Calculated properties

- cinnabar-type HgTe, germanium substituting for tellurium (Ge_Te), 8.33% Ge doping: r2SCAN lattice constant a 4.613 Å, lattice constant c 10.18 Å, mean distance from the doped site to its 2 nearest neighbours 2.564 Å, change in volume per atom -3.379 %
- RhCu₇ [Fm3̄m], neutral copper on the rhodium site (Cu_Rh), Rh-rich environment, 32 atoms per supercell: r2SCAN defect formation energy -0.04 eV
- Ti₆CO₂ [P3̄1m], neutral vacant oxygen site (Va_O), supercell of 27 atoms: r2SCAN density of states within about 0.4 eV of the Fermi level 0.726 states/eV per atom
- Pb₈SeS₅Te₂ [Fmm2]: r2SCAN energy of formation -0.59 eV per atom
- TlMnCl₃ [Pnma], (010) slab, 7.5 Å thin film: HSE06 mean distance to the nearest neighbour 2.511 Å, distance between the film's outermost nuclei 7.010 Å, shortest distance between two atoms 2.310 Å
- Ca2Ti2SnO8 [C2/m], (100) surface, 10.4 Å film: MACE-MPA-0 (machine-learned potential) surface energy 0.99 J/m²
- Hf₂Cr₃Ir [P6₃/mmc], titanium substituting for hafnium (Ti_Hf), 8.33% Ti doping: TM density of states within about 0.4 eV of the Fermi level 0.941 states/eV per atom
- CoPt, (10-10) film, about 9 Å thick, with Pd for the outermost Pt: HSE06 calculated band gap 0.00 eV
- Sr₂ZnNSb [P2₁/m]: HSE06 calculated widest gap near the Fermi level 1.041 eV, calculated gap between filled and empty levels 1.041 eV
- Pb₇Se₆Te [R3̄m]: HSE06 lattice constant a 4.398 Å, lattice constant c 75.41 Å
- MnPt₃Sb₈ [R3̄], (0001) slab, 3.7 Å thin film: PBEsol (remark: not the ground state) mean distance to the nearest neighbour 2.785 Å, distance between the film's outermost nuclei 1.835 Å, shortest distance between two atoms 2.781 Å
- Sr2Rh4CuSb3 [C222], Pt substituting for Rh (site 1 of 3), 1 in 12: HSE06 density of states within about 0.4 eV of the Fermi level 0.459 states/eV per atom
- La2Ir4ZnGe3 [P-4m2], neutral Ge-on-Ir antisite (site 1 of 3), 30-atom cell: LDA density of states within about 0.4 eV of the Fermi level 0.573 states/eV per atom
- Co₃Cu [P4/mmm]: PBEsol volume 10.7 Å³ per atom
- Ni5Cu7 [Pmm2], neutral Ni vacancy (site 2 of 5), 48-atom cell, Ni-rich: r2SCAN+rVV10 (remark: doubtful: it includes the strain energy of another functional's geometry) defect formation energy 1.26 eV
- NbB₂ [P3̄m1]: HSE06 density of states within about 0.4 eV of the Fermi level 0.288 states/eV per atom